compound & space group & functional & average volume per atom [Å3/atom] \\
\hline
LaY$_{4}$Te$_{6}$ & Cmcm, orthorhombic & r2SCAN+rVV10 & 31.1 \\
NiV2Te6 & C2/m & r2SCAN+rVV10 & 25.1 \\
La$_{2}$Rh$_{3}$Bi$_{2}$ & I2$_{1}$3, cubic & DFT-r2SCAN & 24.7 \\
Sr$_{2}$BiScO$_{6}$ & Fm$\bar{3}$m, cubic & DFT-r2SCAN & 14.0 \\